DFT results

compound & symmetry & system & functional & remark & result & observed \\
\hline
Pb$_2$SeS & - & 2D sheet & revTPSS & - & EA 2.94 eV & - \\
(010)-oriented RbCsSiBrI$_5$ surface & #44 & 7.9 Å thick film & LDA & - & EA 5.31 eV & - \\
(010)-oriented B33 NiZr surface & - & 19.7 Å thick film & GGA-PBEsol & - & vacuum work function 3.66 eV & - \\
CuTlSe2 & I-42d & (110) surface, 8.3 Å film & HSEsol & - & computed band gap 0.74 eV & - \\
(110)-oriented SnSiO$_4$ surface & #141 & 7.0 Å thick film & PET-MAD-S 1.6 (machine-learned potential) & - & specific surface energy 1.27 J/m2 & - \\
(0001)-oriented Fe$_6$LiGe$_4$ surface & #166 & 19.1 Å thick film & GGA-PBEsol & doubtful & spin polarization P close to the Fermi level -36.10 % & - \\
CoCu & P-3m1 & - & RPBE & - & electronic density of states near the Fermi level (within about 0.2 eV) 0.513 states/eV per atom; average v$_F$ 5.037 10⁵ m/s; spin polarization P close to the Fermi level -40.07 %; largest atomic spin magnetic moment 1.644 Bohr magnetons & - \\
HfZr3Nb2N6 & P-6m2 & Sn substituting for Zr (site 1 of 2), 16.7% Sn & r²SCAN & - & unit cell dimension a 3.105 Å; c lattice constant 17.13 Å; average distance from the impurity site to the 6 nearest atoms 2.797 Å; relative change in volume per atom 3.849 % & - \\
PbSi7 & R3m & - & GGA-PBEsol & - & computed band gap 0.00 eV & - \\
Ti$_3$ZrSi$_4$ & #36 & $\mathrm{V_{Si}}$[0] defect (site 2 of 3), simulation box of 32 atoms & GGA-PBE & - & electronic density of states near the Fermi level (within about 0.4 eV) 0.539 states/eV per atom & - \\
(110)-oriented AlSc$_4$N$_5$ surface & #12 & 8.8 Å thick film & SevenNet-0 (machine-learned potential) & - & specific surface energy 2.28 J/m2 & - \\
AlScYN$_3$ & #156 & $\mathrm{V_{Y}}$[0] defect, simulation box of 24 atoms & GGA-PBEsol & - & average outward breathing displacement of the defect's nearest neighbours 0.108 Å; maximum change in position of a host atom 0.127 Å & - \\
(11$\bar{2}$0)-oriented SnSi$_5$ surface & #156 & H-terminated 6.0 Å slab & HSE & - & computed lowest direct bandgap 2.140 eV & - \\
LiPSe$_2$ & #9 & $\mathrm{As_{Se}}$ defect (2-fold site), ε$_{biaxial}$ = +2.4%, strain plane (100) in the ordered-cell basis, doping level 1/16 & PET-OMat-S (machine-learned potential) & - & energy of substitution 0.90 eV & - \\
YbH2 & Pnma & (100) surface, 11.3 Å film & GGA-PBEsol & - & extent of the slab's atomic coordinates along the surface normal 10.55 Å; minimum nearest-neighbour distance 2.125 Å & - \\
(110)-oriented Heusler SnAg$_2$Li surface & #225 & 9.3 Å thick film & PBE+D2 & doubtful: it includes the strain energy of another functional's geometry & specific surface energy 1.27 J/m2 & - \\
Au$_3$Na & #225 & - & PET-OMat-S (machine-learned potential) & doubtful: the cell and its end members may not have kept one structure & mixing energy relative to Au and Na in the Im$\bar{3}$m structure -153.2 meV atom⁻¹ & - \\
Ni$_4$Pd$_2$PtFe & #25 & biaxial ε$_∥$ = -0.5% on (010) ≡ {100}_tet & GGA-PBEsol & - & electronic density of states near the Fermi level (within about 0.4 eV) 1.103 states/eV per atom; spin polarization P close to the Fermi level -42.50 %; largest atomic spin magnetic moment 2.895 Bohr magnetons & - \\
delta-GaSe & #186 & - & PBE+D4 & doubtful: it includes the strain energy of another functional's geometry & formation energy from the elements -0.56 eV per atom & GaSe (phase not stated): formation enthalpy -145 kJ/mol (single crystal, 298.15 K, combustion and synthesis calorimetry) \\
Ti4O5 & I4/m & (100) surface, 9.9 Å film & GGA-PBE & - & vacuum work function 2.50 eV & - \\
(110)-oriented cubic Li$_2$S surface & - & 6.0 Å thick film & GGA-PBE & - & EA 2.14 eV & - \\
MoWO$_4$ & #8 & 2D sheet, 2 layers thick & CHGNet 0.3.0+D3(BJ) (machine-learned potential) & - & cleaving energy 0.53 J/m2 & - \\
(11$\bar{2}$0)-oriented Ga$_3$SbAs$_2$ surface & #156 & 6.3 Å thick film & GGA-PBE & - & mean distance to the closest neighbouring atom 2.522 Å; extent of the slab's atomic coordinates along the surface normal 4.978 Å; minimum nearest-neighbour distance 2.471 Å & - \\
HfSSe & - & 2D sheet & GGA-PBE & - & ionisation energy 5.63 eV & - \\